Formula, Symmetry, Case, Theory, Result
S₄Se₂Ti₃, P3m1, at the lattice parameters of Hf₃S₄Se₂, r²SCAN+D3(BJ), lowest ω_opt(Γ) (< 0 if imaginary) -42.87 1/cm
CsAcTeSe, R3m, "+1% uniaxial strain along [11-20], other dimensions held", r²SCAN, lowest ω_opt(Γ) (< 0 if imaginary) 44.77 1/cm; one-third of the trace of the high-frequency dielectric tensor 4.749; polarization-averaged long-wavelength refractive index 2.179
Co₂MgTa, P4/mmm, -, PBEsol, lowest ω_opt(Γ) (< 0 if imaginary) 146.3 1/cm
AgCl₆Na, R3̄, -, PBEsol, lowest ω_opt(Γ) (< 0 if imaginary) 41.45 1/cm
AgGaNi₂, P4/mmm, -, optB88-vdW, lowest ω_opt(Γ) (< 0 if imaginary) 60.94 1/cm
CsK4Cl5, Immm, -, r²SCAN, lowest ω_opt(Γ) (< 0 if imaginary) 37.31 1/cm; one-third of the trace of the high-frequency dielectric tensor 2.269; polarization-averaged long-wavelength refractive index 1.506
AgCsMgTe₂, I4̄m2, -, r²SCAN, lowest ω_opt(Γ) (< 0 if imaginary) 42.55 1/cm; one-third of the trace of the high-frequency dielectric tensor 5.382; polarization-averaged long-wavelength refractive index 2.320; ne − no -0.163
Li₅Mn, Cmmm, at the lattice parameters of MnPt₅, MACE-MPA-0 (machine-learned potential), lowest ω_opt(Γ) (< 0 if imaginary) 171.4 1/cm